Relaxed structures from a DFT study of these cases:
- As on Ga's site with added H near the interface of Al2O3 on cation-terminated In0.5Ga0.5As(001)
- As on Ga's site near the interface of Al2O3 on cation-terminated In0.5Ga0.5As(001)

They can include metastable forms and reference structures, such as a clean host or a free molecule. Learned potentials proposed many of the starting structures, and made any amorphous part.

A periodic cell (Al58As49Ga27H3In28O98, charge -1), relaxed in HSE06:
263
Lattice="11.849 0 0 0 11.7451 0 0.4268 0.5867 31.418" pbc="T T T"
In 6.502 5.65 0.018
In 0.504 0.105 0.083
Ga 9.075 3.134 0.063
O 7.875 10.584 0.123
Ga 2.663 3.299 0.231
In 11.409 6.611 0.257
In 6.147 0.045 0.474
Ga 2.93 9.154 0.845
Ga 8.966 9.267 0.842
As 4.415 4.706 1.521
As 10.278 4.688 1.641
As 7.673 1.793 1.658
As 1.715 1.655 1.837
As 1.561 7.445 1.808
As 7.55 7.445 1.759
As 10.576 10.746 1.878
As 4.457 10.591 2.019
In 0.072 3.202 3.12
In 5.963 3.244 3.087
Ga 9.058 0.342 3.224
Ga 8.921 6.044 3.241
Ga 3.13 6.056 3.18
In 6.033 8.934 3.307
In 0.115 9.085 3.316
Ga 3.046 0.317 3.403
As 1.731 4.596 4.63
As 7.686 10.502 4.63
As 4.518 1.758 4.72
As 10.365 1.798 4.717
As 7.57 4.592 4.697
As 4.38 7.542 4.737
As 10.352 7.525 4.674
As 1.727 10.505 4.792
In 6.091 0.203 6.143
In 0.15 6.08 6.127
Ga 9.014 9.023 6.137
In 0.093 0.266 6.175
Ga 3.089 3.173 6.162
Ga 8.977 3.183 6.193
In 6.029 6.091 6.182
Ga 3.075 9.032 6.236
As 1.734 1.698 7.635
As 7.655 1.671 7.648
As 4.453 4.611 7.645
As 10.398 4.626 7.623
As 7.645 7.572 7.623
As 4.489 10.497 7.637
As 10.382 10.476 7.614
As 1.711 7.538 7.652
Ga 3.108 0.215 9.098
Ga 9.029 0.184 9.099
In 0.123 3.14 9.122
In 6.059 3.144 9.118
Ga 3.1 6.074 9.106
Ga 9.041 6.101 9.083
In 6.053 9.017 9.13
In 11.958 9.009 9.117
As 7.69 4.621 10.545
As 1.738 10.472 10.545
As 10.416 1.61 10.574
As 4.484 1.662 10.58
As 1.722 4.631 10.564
As 4.491 7.496 10.581
As 10.391 7.526 10.6
As 7.665 10.475 10.578
Ga 9.052 3.121 11.996
Ga 3.1 3.158 12
Ga 3.084 8.967 11.996
In 6.119 0.227 12.067
In 6.147 6.083 12.082
In 12.009 6.072 12.099
Ga 9.002 8.987 12.061
In 12.007 11.886 12.088
As 4.516 10.393 13.401
As 1.749 1.702 13.461
As 7.71 1.724 13.527
As 10.45 4.5 13.492
As 4.518 4.583 13.465
As 10.392 10.391 13.528
As 7.737 7.503 13.613
As 1.72 7.587 13.559
Ga 3.14 11.889 14.761
Ga 3.179 6.089 14.896
In 6.022 3.109 15.028
Ga 9.177 5.939 15.036
In 6.079 9.018 15.004
Ga 9.144 11.993 14.952
In 11.997 3.065 15.07
In 11.768 8.798 15.135
As 1.577 10.616 16.15
As 1.925 4.547 16.333
As 7.489 10.809 16.334
As 4.549 1.381 16.356
As 7.704 4.5 16.491
As 4.489 7.526 16.47
As 10.522 1.502 16.583
As 10.319 7.279 16.72
Ga 2.776 9.01 17.498
Ga 3.117 2.826 17.623
In 6.492 6.398 17.791
In 0.484 5.993 17.911
Ga 8.982 2.849 17.974
O 1.507 7.811 18.172
As 8.535 9.59 18.174
In 0.626 12.04 18.178
In 6.184 0.464 18.332
O 7.133 8.253 18.443
O 1.649 2.119 18.592
H 9.736 11.151 18.606
O 7.883 1.638 18.931
O 4.372 3.234 18.965
H 9.757 3.781 18.954
O 2.338 10.1 19.066
O 7.396 10.553 19.316
O 3.448 5.979 19.504
Al 1.137 8.682 19.647
O 4.412 0.507 19.661
O 0.698 4.721 19.651
Al 4.614 4.769 19.779
O 6.117 5.754 19.793
O 11.425 9.43 19.804
Al 6.492 9.135 19.867
O 4.848 9.444 19.92
Al 1.153 3.041 20.022
Al 3.667 10.665 20.144
Al 10.352 10.858 20.135
O 11.873 11.858 20.155
O 11.894 7.182 20.51
Al 4.378 2.171 20.581
Al 8.046 1.52 20.745
O 11.494 2.625 20.834
O 6.271 2.179 20.899
Al 3.15 6.834 20.946
O 2.311 8.338 20.949
O 9.636 0.607 21.123
O 2.606 2.969 21.052
Al 0.468 5.636 21.134
O 7.074 8.16 21.237
O 9.469 9.661 21.234
Al 10.914 8.473 21.303
O 4.78 4.009 21.388
Al 6.165 6.63 21.375
O 8.563 3.157 21.492
Al 11.471 0.99 21.715
O 2.993 10.699 21.832
Al 10.298 3.389 21.922
Al 6.704 3.687 21.9
O 2.122 5.68 21.912
O 7.391 11.992 21.947
O 4.543 6.885 22.013
O 10.956 5.037 22.143
O 4.3 1.204 22.2
Al 3.074 4.129 22.398
O 6.945 5.422 22.381
O 9.84 7.498 22.409
Al 8.415 8.633 22.411
O 1.259 1.055 22.477
O 12.124 9.128 22.502
Al 2.09 9.264 22.454
Al 5.995 1.104 22.607
Al 9.002 11.546 22.779
Al 2.846 12.163 22.862
O 10.87 11.512 23.051
O 11 2.414 23.251
O 6.523 2.709 23.354
Al 10.284 6.133 23.427
O 1.615 3.829 23.609
O 2.855 8.127 23.62
O 8.57 9.995 23.616
O 4.14 4.782 23.698
Al 1.071 2.164 23.845
Al 3.805 6.595 23.781
O 7.609 7.73 23.82
Al 11.797 10.276 23.823
O 8.859 1.195 23.96
Al 7.322 6.023 24.027
O 1.751 10.345 24.106
O 8.995 5.235 24.223
O 6.188 0.484 24.39
O 2.816 1.334 24.408
O 11.748 6.434 24.41
Al 7.35 1.801 24.586
Al 1.18 5.182 24.715
O 5.266 6.837 24.736
Al 10.313 1.733 24.901
Al 2.39 8.995 25.087
Al 8.2 8.977 25.057
Al 5.054 4.715 25.224
O 6.822 4.837 25.233
O 11.014 9.596 25.241
O 12.091 1.544 25.256
O 2.626 5.997 25.253
O 6.368 9.583 25.39
O 9.479 7.606 25.542
Al 8.548 4.185 25.702
Al 11.4 7.813 25.699
O 10.239 3.403 25.803
Al 3.731 1.51 25.907
Al 5.403 8.194 25.875
Al 6.109 11.262 25.873
O 7.846 2.56 26.039
O 4.649 3.081 25.968
O 1.242 8.345 26.224
O 3.729 8.788 26.199
O 9.767 0.55 26.293
O 1.031 4.36 26.296
O 4.613 11.856 26.569
O 8.602 9.745 26.662
Al 10.291 10.552 26.687
Al 0.764 1.09 26.837
O 4.532 5.403 26.895
Al 2.625 5.147 26.999
O 11.138 6.598 27.039
Al 9.376 6.69 27.039
O 2.417 1.518 27.138
Al 11.435 3.695 27.089
O 6.568 7.515 27.079
O 12.111 11.22 27.051
O 8.705 5.095 27.246
O 6.979 12.09 27.227
Al 8.475 1.346 27.375
Al 2.614 8.126 27.581
Al 4.854 3.712 27.724
O 11.578 2.102 27.883
O 1.931 6.487 27.978
Al 7.641 8.886 28.003
Al 5.593 6.377 28.117
O 3.102 3.849 28.196
O 10.838 9.491 28.195
Al 12.118 6.236 28.426
O 8.868 7.509 28.447
O 4.173 7.601 28.399
O 6.075 9.745 28.438
Al 5.438 12.163 28.362
O 4.922 2.144 28.471
O 8.713 2.726 28.523
O 6.245 4.671 28.478
Al 0.396 10.431 28.586
Al 7.982 4.277 28.711
O 11.764 4.526 28.684
O 1.989 9.564 28.673
Al 3.097 1.993 28.764
O 9.266 12.123 28.851
Al 10.653 1.379 29.245
O 3.738 11.944 29.16
Al 9.999 8.51 29.435
Al 5.211 8.597 29.412
O 8.462 9.558 29.476
O 11.455 7.218 29.661
O 11.81 11.765 29.723
O 6.178 7.141 29.752
Al 3.051 10.507 29.755
Al 8.089 11.205 29.776
O 6.532 12.067 29.846
O 1.728 2.148 29.921
Al 0.644 3.552 30.012
O 8.304 4.78 30.438
O 10.895 2.686 30.549
O 4.198 9.404 30.57
H 4.129 3.249 30.667
O 1.495 4.644 31.077
O 10.433 8.797 31.168
O 2.17 10.785 31.249

A periodic cell (Al58As49Ga27H3In28O98, charge -1), relaxed in HSE06:
263
Lattice="11.849 0 0 0 11.7451 0 0.4268 0.5867 31.418" pbc="T T T"
In 6.494 5.64 0.032
In 0.476 0.116 0.078
Ga 9.072 3.141 0.082
O 7.859 10.595 0.13
Ga 2.654 3.301 0.239
In 11.416 6.606 0.276
In 6.134 0.058 0.477
Ga 2.905 9.167 0.844
Ga 8.955 9.271 0.84
As 4.402 4.705 1.528
As 7.661 1.8 1.665
As 10.269 4.692 1.653
As 1.695 1.655 1.835
As 7.539 7.447 1.758
As 1.554 7.453 1.819
As 10.559 10.752 1.882
As 4.441 10.597 2.014
In 0.057 3.198 3.128
In 5.948 3.244 3.097
Ga 9.041 0.343 3.229
Ga 8.906 6.046 3.247
Ga 3.121 6.059 3.186
In 6.014 8.936 3.302
In 0.096 9.089 3.32
Ga 3.027 0.316 3.402
As 1.717 4.597 4.628
As 7.665 10.503 4.627
As 4.499 1.754 4.72
As 10.346 1.797 4.72
As 7.555 4.592 4.702
As 4.368 7.544 4.739
As 10.339 7.522 4.675
As 1.711 10.503 4.796
In 6.069 0.198 6.146
In 0.136 6.075 6.129
Ga 8.996 9.021 6.128
In 11.92 0.261 6.176
Ga 3.071 3.169 6.159
Ga 8.958 3.18 6.199
In 6.012 6.09 6.185
Ga 3.058 9.027 6.24
As 1.714 1.693 7.627
As 4.434 4.606 7.641
As 10.384 4.622 7.623
As 7.628 7.577 7.615
As 4.47 10.49 7.641
As 10.359 10.467 7.607
As 7.634 1.663 7.651
As 1.695 7.531 7.657
Ga 3.077 0.204 9.094
In 6.033 3.139 9.116
In 11.954 3.127 9.12
Ga 3.084 6.06 9.112
Ga 9.027 6.109 9.069
In 6.04 9.013 9.134
In 11.938 9.005 9.114
Ga 9.001 11.907 9.097
As 7.672 4.632 10.516
As 4.456 1.645 10.566
As 10.401 1.578 10.556
As 1.703 4.614 10.565
As 4.483 7.486 10.578
As 10.366 7.532 10.598
As 1.708 10.465 10.55
As 7.643 10.463 10.599
Ga 9.031 3.111 11.931
Ga 3.073 3.121 11.997
Ga 3.072 8.958 11.983
In 6.153 6.087 12.083
In 11.99 6.077 12.08
Ga 8.983 8.975 12.091
In 11.96 11.853 12.11
In 6.07 11.957 12.072
As 10.423 4.477 13.426
As 4.516 4.557 13.418
As 4.474 10.379 13.417
As 1.72 1.658 13.47
As 7.663 1.764 13.468
As 1.712 7.577 13.537
As 10.347 10.379 13.591
As 7.722 7.496 13.654
Ga 3.201 6.074 14.834
Ga 3.07 11.828 14.812
Ga 9.037 0.301 14.915
In 5.989 3.105 15.024
In 11.99 3.101 15.019
Ga 9.16 5.85 15.017
In 6.053 9.039 15.04
In 11.791 8.764 15.161
As 4.559 1.328 16.337
As 2.039 4.441 16.255
As 1.576 10.535 16.27
As 4.485 7.461 16.435
As 7.412 10.891 16.357
As 10.433 1.6 16.514
As 7.644 4.499 16.514
As 10.453 7.058 16.675
H 10.168 10.704 17.428
Ga 3.165 2.757 17.647
Ga 2.872 8.925 17.579
As 9.052 9.587 17.568
In 0.647 5.868 17.818
In 6.54 6.485 17.812
In 0.464 0.414 18.049
Ga 8.886 2.845 17.988
O 1.453 7.806 18.218
In 6.075 0.452 18.394
O 7.153 8.282 18.428
O 1.62 2.137 18.577
O 7.858 1.543 18.957
O 4.367 3.348 18.951
H 9.669 3.718 19.013
O 3.059 9.966 19.035
O 8.626 10.303 19.245
O 3.445 6.067 19.509
O 4.271 0.785 19.624
O 0.716 4.733 19.674
Al 0.906 8.413 19.735
Al 4.627 4.865 19.767
O 6.138 5.811 19.809
Al 7.126 9.335 19.776
O 5.783 10.46 19.797
O 11.269 9.329 19.863
Al 1.164 3.046 20.017
O 11.663 11.779 19.996
Al 4.036 10.843 20.14
Al 10.15 10.754 20.188
Al 4.367 2.304 20.597
O 11.826 7.149 20.666
Al 8.035 1.546 20.772
O 11.505 2.584 20.811
O 6.284 2.247 20.917
O 2.246 8.354 20.915
Al 3.143 6.874 20.972
O 9.607 0.601 21.138
O 2.595 3.017 21.067
Al 0.478 5.593 21.184
O 7.17 8.275 21.244
Al 6.216 6.744 21.344
O 4.769 4.072 21.379
O 8.579 3.177 21.5
Al 10.879 8.485 21.477
Al 11.455 0.922 21.633
O 9.511 9.738 21.551
O 3.194 10.682 21.805
Al 10.315 3.355 21.917
Al 6.718 3.749 21.906
O 2.139 5.711 21.94
O 4.576 6.993 21.985
O 7.383 12.004 21.952
O 4.314 1.269 22.199
O 10.958 5.003 22.17
O 1.268 0.997 22.398
Al 3.077 4.155 22.413
O 6.946 5.497 22.376
Al 2.146 9.316 22.413
O 9.808 7.489 22.515
O 0.319 9.171 22.531
Al 6.003 1.156 22.605
Al 8.398 8.659 22.566
Al 9.004 11.52 22.812
Al 2.885 12.161 22.827
O 10.885 11.539 23.069
O 11.029 2.415 23.247
O 6.545 2.759 23.359
Al 10.286 6.09 23.459
O 1.618 3.82 23.601
O 2.863 8.154 23.596
O 4.156 4.826 23.685
Al 1.057 2.135 23.787
Al 3.81 6.629 23.782
O 8.507 10.042 23.756
Al 11.837 10.327 23.849
O 7.565 7.753 23.902
O 8.864 1.219 23.953
Al 7.307 6.037 24.049
O 1.81 10.397 24.072
O 8.975 5.24 24.247
O 6.184 0.525 24.386
O 2.804 1.345 24.369
O 11.747 6.421 24.423
Al 7.359 1.828 24.585
Al 1.186 5.172 24.719
O 5.247 6.858 24.766
Al 10.326 1.734 24.889
Al 2.401 9.023 25.066
O 12.102 1.521 25.23
Al 5.038 4.75 25.234
O 2.628 6 25.249
Al 8.163 8.995 25.156
O 11.031 9.619 25.243
O 6.808 4.853 25.252
O 6.346 9.608 25.449
O 9.476 7.632 25.582
Al 8.544 4.192 25.717
Al 11.399 7.828 25.703
O 10.242 3.408 25.794
Al 3.706 1.534 25.882
Al 5.393 8.21 25.915
Al 6.089 11.299 25.865
O 4.619 3.109 25.96
O 7.839 2.571 26.054
O 1.248 8.362 26.195
O 3.721 8.818 26.195
O 9.763 0.554 26.286
O 1.033 4.366 26.302
O 4.593 11.889 26.555
O 8.604 9.756 26.733
Al 10.293 10.561 26.704
Al 0.753 1.104 26.831
O 4.528 5.421 26.912
Al 2.622 5.161 27.006
O 11.148 6.613 27.048
O 2.404 1.54 27.125
Al 11.429 3.71 27.09
Al 9.384 6.699 27.066
O 6.584 7.521 27.094
O 12.104 11.233 27.061
O 6.96 12.108 27.227
O 8.722 5.095 27.26
Al 8.472 1.339 27.371
Al 2.608 8.151 27.571
Al 4.849 3.727 27.722
O 11.565 2.114 27.873
O 1.931 6.51 27.974
Al 5.602 6.38 28.125
Al 7.652 8.879 28.059
O 3.098 3.866 28.201
O 10.848 9.491 28.21
Al 12.124 6.247 28.437
O 4.181 7.626 28.377
Al 5.43 12.192 28.364
O 4.913 2.164 28.472
O 8.759 2.721 28.526
O 6.259 4.667 28.467
O 8.877 7.501 28.485
O 6.1 9.74 28.492
Al 0.388 10.455 28.602
Al 7.995 4.267 28.719
O 11.764 4.537 28.685
O 1.983 9.582 28.667
Al 3.085 2.01 28.756
O 9.246 12.111 28.839
Al 10.607 1.415 29.232
O 3.733 11.955 29.151
Al 5.202 8.594 29.432
Al 10.018 8.511 29.46
O 8.481 9.551 29.523
O 11.464 7.221 29.678
O 11.779 11.794 29.722
O 6.157 7.128 29.766
Al 3.046 10.519 29.752
Al 8.072 11.201 29.782
O 6.525 12.088 29.845
O 1.719 2.158 29.913
Al 0.636 3.56 30.016
O 8.298 4.771 30.445
O 10.885 2.702 30.552
O 4.176 9.405 30.573
H 4.119 3.25 30.673
O 1.488 4.653 31.08
O 10.45 8.8 31.192
O 2.153 10.8 31.238

A periodic cell (Al58As49Ga27H3In28O98, charge +2, net moment 1 μB), relaxed in HSE06:
263
Lattice="11.849 0 0 0 11.7451 0 0.4268 0.5867 31.418" pbc="T T T"
In 6.51 5.654 0.024
In 0.514 0.074 0.107
Ga 9.075 3.126 0.075
O 7.888 10.559 0.134
Ga 2.681 3.31 0.241
In 11.406 6.605 0.281
In 6.156 0.033 0.464
Ga 2.944 9.142 0.854
Ga 8.984 9.251 0.874
As 4.407 4.733 1.518
As 7.659 1.798 1.653
As 10.265 4.691 1.652
As 1.707 1.672 1.835
As 1.551 7.458 1.823
As 7.539 7.455 1.772
As 10.573 10.758 1.894
As 4.45 10.612 2.011
In 0.068 3.221 3.126
In 5.954 3.266 3.081
Ga 9.048 0.368 3.228
Ga 3.12 6.081 3.19
Ga 8.912 6.062 3.253
In 6.024 8.965 3.31
In 0.117 9.107 3.333
Ga 3.041 0.347 3.4
As 1.707 4.638 4.64
As 7.661 10.549 4.637
As 4.496 1.803 4.723
As 10.341 1.841 4.722
As 7.544 4.627 4.703
As 4.358 7.59 4.742
As 10.329 7.568 4.684
As 1.713 10.552 4.8
In 6.07 0.262 6.144
In 0.13 6.135 6.131
Ga 8.992 9.082 6.135
In 11.923 0.319 6.166
Ga 3.069 3.225 6.16
Ga 8.955 3.236 6.195
In 6.012 6.147 6.174
Ga 3.059 9.09 6.24
As 1.698 1.766 7.637
As 4.42 4.686 7.644
As 10.361 4.699 7.634
As 7.614 7.642 7.627
As 10.343 10.558 7.618
As 7.619 1.744 7.664
As 1.676 7.616 7.664
As 4.455 10.576 7.652
Ga 3.063 0.298 9.097
Ga 9.001 0.274 9.101
In 6.023 3.236 9.109
In 11.943 3.218 9.109
Ga 3.071 6.156 9.094
Ga 9.006 6.186 9.081
In 6.034 9.106 9.118
In 11.917 9.1 9.104
As 10.367 1.731 10.595
As 4.428 1.772 10.58
As 1.683 4.724 10.56
As 7.636 4.73 10.563
As 4.455 7.598 10.575
As 10.352 7.625 10.611
As 1.657 10.587 10.564
As 7.64 10.565 10.592
Ga 3.021 9.065 11.941
In 6.088 0.354 12.018
Ga 3.052 3.27 11.993
Ga 9.01 3.257 11.998
In 11.941 0.278 12.111
In 6.101 6.205 12.084
In 11.977 6.173 12.072
Ga 8.975 9.086 12.066
As 4.423 10.546 13.314
As 1.668 1.876 13.5
As 7.644 1.867 13.52
As 4.459 4.713 13.481
As 10.375 4.685 13.527
As 1.707 7.667 13.549
As 10.325 10.507 13.578
As 7.683 7.638 13.658
Ga 3.106 0.303 14.695
Ga 8.986 0.348 14.925
Ga 3.106 6.158 14.927
In 5.925 9.164 14.886
In 6.005 3.293 15.013
In 11.91 3.271 15.086
Ga 9.123 6.112 15.1
In 11.831 8.946 15.081
As 1.651 10.704 16.121
As 4.513 1.548 16.281
As 7.277 10.914 16.331
As 10.369 1.662 16.522
As 1.793 4.742 16.467
As 4.477 7.652 16.484
As 7.677 4.657 16.563
As 10.617 7.279 16.769
As 8.809 9.272 17.324
Ga 2.882 9.186 17.514
Ga 3.017 2.894 17.568
In 6.505 6.628 17.814
In 0.414 0.426 17.877
Ga 8.901 2.941 18.004
In 6.056 0.592 18.24
O 1.371 8.374 18.346
O 9.604 10.408 18.369
In 1.077 6.237 18.495
O 7.643 8.447 18.498
O 1.636 2.01 18.562
O 7.871 1.562 18.908
O 4.19 3.44 18.917
H 9.646 3.758 19.099
O 2.952 10.257 19.115
H 10.866 8.391 19.339
O 3.063 6.184 19.528
O 4.505 0.826 19.675
Al 4.335 4.979 19.714
O 5.827 5.959 19.685
Al 1.336 9.578 19.664
O 0.793 4.471 19.827
O 5.799 10.284 19.825
O 12.057 11.102 19.774
Al 10.149 10.601 20.031
Al 1.217 2.803 20.067
O 11.098 8.966 20.085
Al 7.201 9.288 20.052
Al 4.181 10.91 20.216
Al 4.438 2.414 20.591
O 12.114 6.805 20.616
Al 8.077 1.538 20.679
O 11.531 2.33 20.816
O 6.362 2.437 20.915
O 8.74 9.722 20.897
O 9.761 0.411 20.974
O 2.189 8.59 20.958
Al 2.862 6.97 21.076
O 2.583 2.782 21.179
O 4.527 4.188 21.28
Al 0.543 5.284 21.338
Al 5.997 6.575 21.35
O 7.003 8.008 21.252
O 8.723 3.065 21.503
Al 11.34 8.008 21.568
Al 11.427 0.847 21.88
Al 10.419 3.247 21.938
O 3.314 10.742 21.873
O 7.445 12.077 21.872
Al 7.052 3.68 22.005
O 4.392 6.911 21.959
O 2.126 5.654 22.097
O 4.428 1.347 22.196
O 10.942 4.891 22.274
O 6.882 5.405 22.345
Al 3.086 4.073 22.436
O 9.895 7.462 22.392
Al 8.367 8.508 22.381
O 1.268 0.83 22.486
Al 6.082 1.175 22.633
O 0.386 9.058 22.612
Al 2.245 9.391 22.552
Al 2.989 0.522 22.776
Al 8.966 11.464 22.762
O 10.835 11.284 22.974
O 11.044 2.198 23.221
O 6.702 2.702 23.41
O 8.595 9.894 23.526
O 1.567 3.731 23.587
Al 10.197 6.087 23.554
O 2.911 8.12 23.616
O 4.175 4.697 23.723
Al 3.792 6.524 23.797
O 7.668 7.653 23.811
Al 1.129 2.027 23.869
Al 11.848 10.22 23.91
O 8.915 1.077 23.961
Al 7.148 6.011 24.069
O 8.88 5.148 24.189
O 1.808 10.316 24.151
O 6.241 12.174 24.344
O 2.848 1.337 24.359
O 11.751 6.378 24.39
Al 7.425 1.694 24.645
O 5.343 6.828 24.619
Al 1.18 5.114 24.704
Al 10.321 1.658 24.98
Al 8.242 8.911 25.032
Al 2.433 8.933 25.118
O 12.102 1.397 25.247
O 2.623 5.958 25.203
Al 5.043 4.542 25.25
O 6.781 4.765 25.265
O 6.406 9.529 25.328
O 11.019 9.534 25.272
O 9.537 7.488 25.47
Al 8.529 4.139 25.699
Al 11.442 7.751 25.721
O 10.277 3.367 25.751
Al 5.44 8.147 25.838
Al 6.113 11.192 25.846
Al 3.724 1.426 25.918
O 4.668 2.959 25.983
O 7.908 2.498 26.055
O 1.267 8.29 26.223
O 3.769 8.692 26.204
O 1.053 4.293 26.278
O 9.762 12.227 26.316
O 4.603 11.76 26.506
O 8.626 9.651 26.635
Al 10.297 10.488 26.737
Al 0.754 1.017 26.872
O 4.521 5.332 26.852
Al 2.628 5.082 27.012
O 11.164 6.542 27.044
Al 9.4 6.631 27.028
O 6.58 7.443 27.029
O 2.409 1.453 27.123
Al 11.444 3.657 27.092
O 12.112 11.146 27.074
O 8.726 5.037 27.234
O 6.977 12.041 27.182
Al 8.474 1.286 27.426
Al 2.636 8.06 27.613
Al 4.863 3.64 27.75
O 11.548 2.049 27.86
O 1.933 6.427 27.969
Al 7.635 8.821 27.996
Al 5.604 6.327 28.102
O 3.114 3.78 28.184
O 10.835 9.438 28.216
O 4.184 7.521 28.414
O 8.878 7.466 28.415
O 6.051 9.687 28.368
Al 5.446 12.073 28.362
O 4.926 2.06 28.461
O 8.692 2.68 28.54
O 6.244 4.623 28.458
Al 12.125 6.188 28.46
Al 0.398 10.369 28.625
Al 7.985 4.241 28.727
O 11.782 4.473 28.675
O 1.994 9.492 28.68
Al 3.099 1.922 28.768
O 9.275 12.072 28.859
O 3.736 11.869 29.12
Al 10.665 1.336 29.272
Al 5.22 8.552 29.405
Al 9.986 8.457 29.452
O 8.44 9.503 29.462
O 6.233 7.12 29.708
O 11.441 7.173 29.675
O 11.817 11.723 29.731
Al 3.055 10.448 29.759
Al 8.108 11.15 29.803
O 6.543 11.991 29.828
O 1.72 2.097 29.899
Al 0.654 3.512 30.029
O 8.31 4.769 30.432
O 10.898 2.66 30.548
O 4.215 9.36 30.568
H 4.128 3.235 30.666
O 1.509 4.628 31.054
O 10.428 8.783 31.17
O 2.177 10.756 31.241
